First-principles data

r2SCAN run on Al in Fm3̄m, pair of hydrogen and oxygen interstitials, 108-atom host supercell (remark: not checked against measurements) finished: binding energy of the lowest-energy configuration found (positive = attractive) = 0.171 eV
PBEsol ΔSCF on r2SCAN+rVV10 geometries run on clean Ru(0001), surface Ru atom (bonded to H and 9 Ru; level with the adsorbate-free surface's top heavy atom; one of 6 alike) beside reacted AsH3 (split into As (on Ru) and 3 × H (on Ru)), adsorbed at an areal density of 0.99/nm² (remark: its lab check passed, but had no case like this; other products may be lower) finished: Ru 3d5/2 core-level binding energy relative to E_F (calibrated against one experimental peak) = 279.71 eV, E_B(Ru 3d5/2) − E_B(substrate Ru 3d5/2) = -0.28 eV
ωB97M-V//PBE0-D3(BJ) run on gas-phase reaction SbH2(SH) → SbH2 + SH (remark: not checked against measurements) finished: bond dissociation energy at 298 K (as an enthalpy) = 247.3 kJ/mol, ΔG_r at 298 K and 1 bar = 206 kJ/mol, ΔG_r at 500 K and 1 bar = 178 kJ/mol, ΔG_r at 700 K and 1 bar = 151 kJ/mol
r2SCAN-D4/SMD//B3LYP-D4 run on HF + GeH(OH)₃ reaction yielding H₂ + GeF(OH)₃ in water, 1 molar in pure water, molecules treated as undissociated, explicit solvent omitted (remark: checked against only a few measurements; the continuum hydrates HF too weakly) finished: free-energy change ΔG from reactants to products at 25 °C = -46.0 kJ/mol
r2SCAN run on InGaZnO₄ in the amorphous phase, O atom (bonded to 2 In, 1 Ga and 1 Zn; 3.47 Å from the defect) at interstitial H (charge +1; as a hydroxyl; nearest metals Ga at 2.3 Å, In at 2.7 Å, In at 2.8 Å, Ga at 2.8 Å and In at 3.0 Å) (remark: not checked against measurements; a learned potential made the glass; without the cell's charged background, about 0.2 eV higher per unit of positive charge; with the core hole its sign may differ) finished: initial-state contribution to the O 1s binding energy shift from the average over O atoms in the defect-free film = 0.06 eV, O 1s BE shift (initial state only, same atom, defective minus pristine) = 0.38 eV
r2SCAN run on amorphous Ga-Zn oxide (Ga:Zn = 1:2), O atom (neighbours Zn at 1.87 Å (which has 4 O), Zn at 1.89 Å (4 O), Zn at 2.01 Å (3 O), Zn at 2.16 Å (4 O); 2.58 Å from the defect) at an O vacancy holding one H (charge -1; as H on metal; the missing O was bonded to 2 Ga and 1 Zn; nearest metals Ga at 1.6 Å, Ga at 1.7 Å, Zn at 2.1 Å, Zn at 2.6 Å and Zn at 3.5 Å) (remark: not checked against measurements; a learned potential made the glass; metals trap two of the electrons, and in HSE06 such forms are almost never as stable as charge +1; without the cell's charged background, about 0.2 eV higher per unit of positive charge; with the core hole its sign may differ) finished: initial-state contribution to the O 1s binding energy shift from the average over O atoms in the defect-free film = -0.38 eV, O 1s BE shift (initial state only, same atom, defective minus pristine) = -0.47 eV
r2SCAN on r2SCAN+rVV10 geometries run on Si₂N₂O glass, one Ar atom, bottleneck of one supercell, Si6N5O1 ring, centered 1.82 Å from the nearest atom of the pristine host, shortest guest–host distance 2.39 Å for Ar···N (remark: not checked against measurements; a learned potential made the glass) finished: permeation energy barrier ΔE_perm (top of the easiest pathway through the glass, with the free gas as zero) = 4.87 eV, overall diffusion barrier along the optimal minimum-energy path (MEP) through the glass, referenced to the lowest-energy site = 3.74 eV
rev-vdW-DF2 run on RuCl₂(CO)* on Al-terminated RuAl(100) (remark: this method missed its lab check) finished: formation energy with Ru(s), CH₄(g), H₂O(g), HCl(g) and H₂(g) as reference species = -1.56 eV
r2SCAN run on alpha-Al2O3, substitutional Bi on the Al site, charge-neutral finished: interatomic separation r(Bi-O) for the 3 O atoms closest to Bi = 2.14 angstrom, Bi–O bond-stretching stiffness for each of the 3 O atoms closest to Bi = 12.8 eV/Å², bismuth–oxygen separation for the 4th to 6th closest neighbouring oxygen atoms = 2.34 angstrom, Bi–O stretching force constant for the 4th to 6th nearest O atoms = 3.5 eV/Å²
PBEsol (partly with r2SCAN force constants) + T-matrix and Boltzmann transport run on 3C-SiC in F4̄3m, Gd_Si, N_defect = 1e20 cm^-3, charge state -1, free-carrier scattering omitted (remark: the same calculation in r2SCAN missed its lab check on dopants that give free carriers; from a small supercell, whose images affect the defect strongly) finished: κ_L (300 K, defect mass perturbation only) = 174 W/(m K)
RPBE on rescaled r2SCAN geometries run on IrAl in Pm-3m, interstitial P, most stable site, P next to 2 Al and 4 Ir, P taken from P2 gas (remark: not checked against measurements; the real crystal is probably full of vacancies, unlike this ideal one; the small cell strains the interstitial, raising its energy) finished: solution energy E_sol excluding zero-point energy = 5.35 eV, solution energy including r2SCAN zero-point energy = 5.41 eV
r2SCAN run on HfO₂:Ba (Pca2₁, 9.38% cation-site substitution, 4.69% of O sites vacant for charge balance), at zero stress, single quasirandom Hf₂₉Ba₃O₆₁ supercell without domain walls, tensor axes: 1 long axis, 3 along P (P = 0 in fluorite) (remark: not checked against measurements; a more distorted form of the stress-free polar phase is lower) finished: elastic tensor component C44 = 78 GPa, elastic tensor component C55 = 67 GPa, elastic tensor component C66 = 97 GPa
B2GP-PLYP-D3(BJ)//ωB97X-D3(BJ) run on the gas-phase ion-pair formation e⁻ + Ir(allyl)(CO) → Ir(CO)⁻ + allyl⁺ + e⁻ (remark: not checked against measurements) finished: thermochemical threshold at 0 K = 9.63 eV
PBE0-D3(BJ) on r2SCAN+rVV10 geometries run on fluorosilicate glass (SiOF) with 7% F (modelled as Si36F8O68), one NH3 molecule (remark: not checked against measurements; the glass is a bond-switching model; in some cells a lower path may be missing) finished: overall permeation barrier along the optimal minimum-energy path (MEP) through the glass, referenced to the isolated gas species (5-cell median) = 0.25 eV, median diffusion activation energy E_D (5 cells, maximum along the most favourable pathway through the glass, measured from the most stable site) = 0.72 eV
rev-vdW-DF2 run on substitutional O at one Se site next to a vacant Se site in the same Se plane of freestanding single-layer 2H-WSe₂ (remark: such values missed their lab check) finished: (0/-1) defect level above the top of the valence band = 1.46 eV, (0/-1) defect level below the bottom of the conduction band = 0.14 eV, position of the 0/-1 defect transition level relative to E_vac = -3.85 eV
rev-vdW-DF2 run on chlorine abstraction by the Si-terminated CoSi₂(111) surface (SiCl₂N(C(CH₃)(NCH(CH₃)₂))(CH(CH₃)₂)* → SiClN(C(CH₃)(NCH(CH₃)₂))(CH(CH₃)₂)* + Cl*) (remark: this method missed its lab check) finished: activation energy from the adsorbed reactant = 0.50 eV
RPBE//r2SCAN+rVV10 run on α-cristobalite SiO₂(101) with an F coverage of 4.9 nm⁻², reaction Si* + F* + HI(g) → SiI* + HF(g) at a top Si atom (originally bonded to 3 O and 1 F), A = 1.63 nm² per surface cell (remark: not checked against measurements) finished: energy of reaction for ligand uptake = 0.76 eV
LDA run on Ca-doped m-Hf₀.₅Zr₀.₅O₂ (P21/c), 3.12 cat% Ca, with 1.56% compensating O vacancies, σ = 0, single SQS configuration, Zr₁₆Hf₁₅CaO₆₃ (remark: not checked against measurements) finished: ε_∞ (mean) = 5.07
LAK on r2SCAN geometries run on In-Ga-Zn oxide (amorphous, 2:2:1 metal atomic ratio), O atom (bonded to 2 In, 1 Ga and 1 Zn; 3.39 Å from the defect) at interstitial H (charge -1; as H on metal; nearest metals Zn at 1.6 Å, In at 2.1 Å, Ga at 2.7 Å, In at 2.8 Å and In at 3.3 Å) (remark: such values missed their lab check; a learned potential made the glass; usually not the lowest form at this charge; includes a lasting rearrangement of the glass) finished: ¹⁷O QCC (C_Q) = 1.97 MHz
r2SCAN+rVV10 run on unsupported 6-cation-layer ZrO₂ (100) slab cleaved from the antipolar Pbca phase, indexed in a 10.1 × 5.3 × 5.1 Å basis, double-sided H₂O adsorption, 4 per side per 27 Å² cell (remark: not checked against measurements) finished: effective coordination number in cation layer 1 from the surface, averaged over both faces = 6.8, effective coordination number in cation layer 2 from the surface, averaged over both faces = 6.8, effective coordination number in cation layer 3 from the surface, averaged over both faces = 6.8
r2SCAN ΔSCF run on In-Ga-Zn oxide (amorphous, 3:1:1 metal atomic ratio), O atom (neighbours Ga at 1.88 Å (which has 4 O), Zn at 2.17 Å (4 O), In at 2.20 Å (6 O), In at 2.23 Å (5 O); 2.69 Å from the defect) at an O vacancy (charge +2; the missing O was bonded to 3 In and 1 Ga; nearest metals Ga at 2.1 Å, In at 2.5 Å, In at 2.5 Å, In at 2.7 Å and In at 3.3 Å) (remark: not checked against measurements; a learned potential made the glass; without the cell's charged background, about 0.2 eV higher per unit of positive charge) finished: O 1s core-level binding energy shift relative to the O average in the defect-free film = 0.56 eV
r2SCAN+rVV10 run on organosilicate glass (SiCOH) with one methyl group to three Si (modelled as Si30C10O55H30), reaction Si-O + HCl → Si-Cl + H-O of one molecule with one Si-O bond, at one 1.62 Å bond picked as typical, with the attacked Si bonded to 4 O, and the leaving O to 2 Si at an angle of 137° to the bond (remark: barely checked against measurements; the glass is a bond-switching model; probably about 0.2 eV too low, to judge by coupled cluster on molecules; the highest of 2 saddles; a higher saddle may lie on the way) finished: reaction barrier measured from the free molecule and the empty glass = 1.29 eV, activation energy E_a from the lowest-energy pre-reaction state at the bond = 1.48 eV
r2SCAN on r2SCAN+rVV10 geometries run on (101̄0) 180° domain wall in wurtzite Al₀.₈₃₃Sc₀.₁₆₇N, IDB* zigzag inversion boundary, a single random decoration of 216 lattice sites (remark: not checked against measurements) finished: DW energy = 198 mJ/m², average domain wall migration barrier per unit area for a one-step advance of a flat wall = 467 mJ/m²
rev-vdW-DF2 run on H₂(ads) on Ir(111) (1.2 CH3C5H4/nm² preadsorbed), lateral cell area: 1.61 nm² (remark: this method missed its lab check on clean surfaces) finished: adsorption energy E_ads (negative = bound) = -0.08 eV